DFT results

* Fe(NH3)2PO4 (Pnma, #62): r2SCAN+U me* along b 45 m₀